- tetragonal Ti2N (dititanium nitride) (#136), iridium impurity atoms dissolved, rich limits set by the pure elements or spontaneous vacancies, ignoring other compounds: r²SCAN (remark: this method missed its lab check) equilibrium activation energy of diffusion by Ti vacancies, from its most stable site (Ti-rich) 5.60 eV, equilibrium activation energy of diffusion by Ti vacancies, from its most stable site (N-rich) 3.40 eV